NaLaTe2 (space group R-3m) / HSE06 / calculated least direct gap: 2.85 eV